With r²SCAN+rVV10, we obtain for one N₂ molecule on suspended monolayer 1H-MoS₂ with a vacancy of one Mo atom and all six S atoms bonded to it (in the physisorbed state) (remark: the molecule can also react with the sheet) a N-N bond length in the molecule of 1.099 angstrom, a largest shift in position of a sheet atom of 0.00 angstrom and a total spin moment M_s of 6 μB.